Calculated properties

Q: What does rSCAN give for AsFeNi [P6̄2m, hexagonal]?
A: The density of states within about 0.2 eV of the Fermi level is 0.544 states/eV per atom, the spin polarisation near the Fermi level is -21.15 % and the largest spin moment on one atom is 2.824 μB.